At the DFT-r2SCAN level, AlAsO4 (C2) shows a calculated band gap Eg of 2.18 eV.
According to DFT-HSE06, Li9NO3 (Pm-3m) has a calculated band gap Eg of 4.49 eV.